Calculated properties

Task: estimate the r²SCAN result for AlAuHf (P$\bar{6}$m2, hexagonal) (NSP calculation).
Answer: mean atomic volume 18 A^3/atom

Task: estimate the r²SCAN result for Cs2ZnSn (Cmcm).
Answer: magnetic moment 0.0 μB/atom

Task: estimate the r²SCAN result for BiO$_{4}$Os (Cmcm, orthorhombic).
Answer: calculated E$_{gap}$ 0.7 eV

Q: What does r2SCAN+U give for CrFO$_{4}$Se (P4/n, tetragonal)?
A: The theoretical density is 4.45 g/cc and the decomposition energy ΔE$_{d}$ (compound minus competing phases) is -23 meV atom⁻¹.